Simulation summary

When a silver-for-carbon substitution in molybdenum hemicarbide in Pbcn (rich limits set by the pure elements or spontaneous vacancies, ignoring other compounds) is calculated with PBEsol on r²SCAN geometries (remark: not checked against measurements), the solution energy (Mo-rich, Ag from bulk Ag) is 6.84 eV and the solution energy (C-rich, Ag from bulk Ag) is 7.45 eV.

We ran ωB97M-V//r²SCAN+rVV10 on the reaction Sc(dmae)2* + F* + Hdmae(g) → Sc(dmae)3* + HF(g) (dmae = 2-dimethylaminoethoxide) at a top Sc atom (originally bonded to 5 F) on ScF3(100) at its fivefold site (1.62 nm² cell) (remark: not checked against measurements; a state may be metastable; crowded by its periodic images; includes a rearrangement of the surface) and found that its reaction energy of the ligand's uptake is -0.48 eV.

When a Ga atom (bonded to 5 O; 3.40 Å from the defect) at an O vacancy holding one H (charge +1; as H on metal; the missing O was bonded to 4 Zn; nearest metals Zn at 1.7 Å, Zn at 2.0 Å, Zn at 2.2 Å, Zn at 2.7 Å and Zn at 3.2 Å) in a-Ga-Zn-O (cation ratio Ga:Zn = 1:2) is calculated with r2SCAN meta-GGA (remark: such values missed their lab check; a learned potential made the glass), the quadrupole coupling C_Q of ⁷¹Ga is 22.9 MHz and the field-gradient asymmetry η is 0.63.

We ran r²SCAN+rVV10 on the reaction N-InMe(NH2)* + NH3 → N-In(NH2)2* + CH4 (co-reactant's ligand exchange; following N-H* + InMe3 → N-InMe2* + CH4 and then N-InMe2* + NH3 → N-InMe(NH2)* + CH4; the grafted In is bonded to one N and two NH2 of the surface) on β-Si3N4(0001) surface with 6.0 NH2/nm² and 6.0 NH/nm² (1.50 nm² cell) and found that its H-C distance at the transition state (a bond that the reaction forms) is 1.62 Å, its In-N distance at the transition state (a bond that the reaction forms) is 2.31 Å, its N-H distance at the transition state (a bond that the reaction breaks) is 1.15 Å, its In-C distance at the transition state (a bond that the reaction breaks) is 2.96 Å and its lower bound on the transition state's imaginary frequency is 510 cm-1.

When diffusion of the pair of substitutional Zn and a vacancy on Al sites in bulk Al3Sc is calculated with RPBE (remark: the same calculation in r2SCAN missed its lab check), the migration barrier is 0.93 eV.

We ran rev-vdW-DF2//r²SCAN+rVV10 on a neutral Sc atom on Al's site in bare AlN (11-20) surface (1.07 nm² cell) (remark: r2SCAN+rVV10 missed its lab check) and found that its segregation energy from the fifth atomic layer to the top atomic layer (negative if favourable) is -1.21 eV, its segregation energy from the fifth atomic layer to the second atomic layer (negative if favourable) is -0.14 eV, its segregation energy from the fifth atomic layer to the third atomic layer (negative if favourable) is -0.08 eV and its segregation energy from the fifth atomic layer to the fourth atomic layer (negative if favourable) is 0.03 eV.

When a Si dangling bond (backed by one Ge, one O and one Si) with added H near the interface of SiO2 on Si0.5Ge0.5(001) strained to Si (0.7 Å into the Si0.5Ge0.5 from interface 2) is calculated with HISS (remark: one site in one model; a lower structure may be missing; the same calculation in HSE06 missed its lab check), the binding energy (positive if bound) relative to a free H atom (charge 0 before and after) is 3.39 eV, the binding energy (positive if bound) relative to a free H atom (Fermi level at the VBM of Si0.5Ge0.5) is 3.18 eV, the binding energy (positive if bound) relative to a free H atom (Fermi level at mid-gap of Si0.5Ge0.5) is 3.39 eV and the binding energy (positive if bound) relative to a free H atom (Fermi level at the CBM of Si0.5Ge0.5) is 3.39 eV.

When a Ga atom (bonded to 5 O; 2.86 Å from the defect) at an O vacancy holding one H (charge +1; as H on metal; the missing O was bonded to 3 Ga; nearest metals Ga at 1.9 Å, Ga at 1.9 Å, Ga at 2.6 Å, In at 3.2 Å and Ga at 3.3 Å) in a-In-Ga-O (cation ratio In:Ga = 1:2) is calculated with r2SCAN meta-GGA (remark: not checked against measurements; a learned potential made the glass; without the cell's charged background, about 0.2 eV higher per unit of positive charge; with the core hole its sign may differ), the initial-state Ga 1s binding-energy shift (relative to its element's mean in the defect-free film) is -0.34 eV and the initial-state Ga 1s binding-energy shift (relative to the same atom without the defect) is -0.07 eV.

We ran rev-vdW-DF2 on an ordered monolayer of the carboxylic acid C12H25NO2 (R-COOH → RCOO* + ½ H2, R = 11-aminoundecyl) on adsorbate-free Pt(111) surface (4.28 molecules per nm², 2 per cell) (remark: this kind of calculation missed its lab check; such tilts were far too large) and found that its mean tilt of the tails from the surface normal is 43 degrees.

When a free-standing (011) film of 8 cation layers cut from polar orthorhombic (Pca21) Hf0.5Zr0.5O2 (polar axis c, Hf and Zr in alternate planes, with 3 × (O replaced by 2 F) on each face per 37 Å² cell) is calculated with one-shot HSE06 on r²SCAN+rVV10 orbitals and geometries (remark: not checked against measurements; the bare film is only metastable), the change in ionisation energy from the bare film (from the bulk band edge, mean of both faces) is 3.00 eV.

When polar orthorhombic (Pca21) HfO2 with Nd on 6.25% of the cation sites and compensating vacancies on 1.56% of the O sites ((111) film at +2% biaxial strain, one quasi-random Hf30Nd2O63 cell, uniform polarization reversal with oxygen crossing the cation planes, through Pbcm) is calculated with DFT (PBEsol) (remark: the same calculation in r2SCAN+rVV10 missed its lab check; real films switch at far lower fields), the intrinsic coercive field from the path's steepest slope (forward) is 19.4 MV/cm and the intrinsic coercive field from the path's steepest slope (backward) is 18.5 MV/cm.

When the reaction Ga* + NMe3(g) → Ga(NMe3)* at a top Ga atom (originally bonded to 5 F) on GaF3(01-12) at its fivefold site (2.01 nm² cell) is calculated with rev-vdW-DF2//r²SCAN+rVV10 (remark: not checked against measurements), the reaction energy of the ligand's uptake is -1.79 eV.

We ran r²SCAN ΔSCF on r²SCAN+rVV10 geometries on a Cl atom (no bond to the surface; accepting 3 H bonds from N) of reacted HCl (split into Cl (with no bond to the surface) and H (on N)) on α-cristobalite SiO2(101) with 4.9 NH2 per nm² (coverage 0.61 per nm²) (remark: its lab check passed, but had no case like this; one of several forms of this termination; the surface is metastable, as it has a lower form; other products may be lower) and found that its core-level Cl 2p3/2 binding energy (from the vacuum level of the adsorbate-free surface, calibrated to one measured line) is 201.34 eV.

When an ordered alloy with Au substituting for 1 of 16 Mo atoms in molybdenum in Im-3m (neutral Mo15Au cell of symmetry Pm-3m, in tension along [100], other stresses relaxed) is calculated with r2SCAN meta-GGA, the transverse strain (perpendicular to the load and to [010], at 1% tensile strain) is -0.3 %, the transverse strain (perpendicular to the load and to [010], at 2.5% tensile strain) is -0.8 %, the transverse strain (perpendicular to the load and to [010], at 5% tensile strain) is -1.5 %, the transverse strain (perpendicular to the load and to [010], at 7.5% tensile strain) is -2.2 %, the transverse strain (perpendicular to the load and to [010], at 10% tensile strain) is -3.0 % and the transverse strain (perpendicular to the load and to [010], at 11.2% tensile strain) is -3.4 %.

When a fluorine–titanium defect pair (F_O–Ti_Hf) in monoclinic hafnium(IV) oxide in P2_1/c (charge -1, spin 1, on the O site with 3 Hf at a mean 2.08 Å, about C1 symmetry, nucleus: O with 3 Hf at 2.09 to 2.18 Å and 1 Ti at 2.21 Å, 2.21 Å from the atom with the most spin) is calculated with HSE06 hybrid DFT, the net p spin on the atom (in its PAW sphere) is 0.002 electrons.

When a Ga atom (bonded to 5 O; 3.47 Å from the defect) at an O vacancy (charge 0; the missing O was bonded to 2 In and 1 Ga; nearest metals Ga at 1.6 Å, In at 2.0 Å, In at 2.6 Å, In at 3.1 Å and In at 3.4 Å) in a-In-Ga-O (cation ratio In:Ga = 2:1) is calculated with r2SCAN meta-GGA (remark: not checked against measurements; a learned potential made the glass; with the core hole its sign may differ), the initial-state Ga 1s binding-energy shift (relative to its element's mean in the defect-free film) is 0.04 eV and the initial-state Ga 1s binding-energy shift (relative to the same atom without the defect) is 0.10 eV.

When an In atom (neighbours O at 2.14, 2.14, 2.15, 2.20, 2.29 and 2.31 Å; nearest metal Zn at 2.98 Å; 2.65 Å from the defect) at interstitial H (charge +1; as a hydroxyl; nearest metals Zn at 2.4 Å, In at 2.5 Å, In at 2.6 Å, In at 2.7 Å and Zn at 2.8 Å) in a-In-Zn-O (cation ratio In:Zn = 2:1) is calculated with HSE06 on r²SCAN geometries (remark: such values missed their lab check, which had only other elements; a learned potential made the glass), the quadrupole coupling C_Q of ¹¹⁵In is -179 MHz and the field-gradient asymmetry η is 0.63.

When an indium–platinum defect pair (In_Si–Pt_Si) in elemental silicon (charge 0, spin 1/2, about Cs symmetry, nucleus: Si with 1 Pt at 2.34 Å and 3 Si at 2.34 to 2.35 Å, with the most spin) is calculated with DD-PBE0 on HSE06 geometries (remark: the isotropic part lacks core polarization), the isotropic ²⁹Si hyperfine coupling a is -54.5 MHz and the axial ²⁹Si hyperfine coupling b (A∥ = a + 2b) is -23.3 MHz.

When an O atom (neighbours Ga at 1.82 Å (which has 4 O), Zn at 1.99 Å (5 O), Zn at 2.04 Å (6 O), Ga at 2.29 Å (5 O)) in a-Ga-Zn-O (cation ratio Ga:Zn = 5:1) (defect-free, quenched sample 3, 1 eV broadening, energy scale calibrated to ZnO's measured peak) is calculated with LAK with a full core hole on r²SCAN geometries (remark: not checked against measurements; a learned potential made the glass), the peak cross-section of the O K-edge absorption (1st of 2 peaks) is 1.08 Mb and the peak cross-section of the O K-edge absorption (2nd of 2 peaks) is 0.67 Mb.

When a shorted capacitor of wurtzite Al0.67Sc0.33N (0001) on Mo(110) and under Ti-ended TiN(111) (8 cation planes thick, ordered alloy with zigzag chains of the rarer cation, bcc Mo and rock-salt TiN strained to fit the film, abrupt single-domain model, polarized toward the top interface) is calculated with TASK on r²SCAN+rVV10 geometries (remark: not checked against measurements; the top electrode is strained by up to 5.6%), the out-of-plane electric field in the film (negative if it opposes the polarization) is 4.0 MV/cm.

When a gallium vacancy near the interface of SiO2 with the two polar faces of Al0.25Ga0.75N (5.8 Å into the Al0.25Ga0.75N from interface 1, the metal face, (0001), of Al0.25Ga0.75N against SiO2, at a site bonded to 4 N) is calculated with HSE06 hybrid DFT (remark: one site in one model; the defect moves or rebonds away from this site; a broken-symmetry spin state; this method missed its lab check), the effective correlation energy U (charge +1) is 0.05 eV.

We ran HISS on a cobalt-for-titanium substitution in anatase titanium(IV) oxide (net spin 4 μB at charge -1 and 3 μB at charge -2) (remark: the host also self-traps holes; such values missed their lab check) and found that its emission width at 0 K (hole capture at charge -2) is 0.59 eV.

When antipolar o-ZrO2 (Pbca) with 6.25% Mg cation substitution compensated by 3.12% vacancies on the O sublattice (clamped to the polar phase's (111) plane at 0% biaxial strain, in its own lowest orientation, one quasi-random Zr30Mg2O62 cell) is calculated with DFT (PBEsol) (remark: not checked against measurements), the energy relative to the polar Pca21 film is -4.9 meV per formula unit.

When a selenium-for-oxygen substitution in m-zirconium(IV) oxide (on the O site with 3 Zr neighbours at a mean 2.09 Å, net spin 1 μB at charge +3 and 0 μB at charge +2) is calculated with DD-r²SCAN (remark: it has rearranged away from the named sites; one charge is never the lowest (negative U)), the mass-weighted displacement ΔQ between the charge states (+3/+2) is 2.47 amu^½ Å and the largest displacement of an atom between the charge states (+3/+2) is 0.26 Å.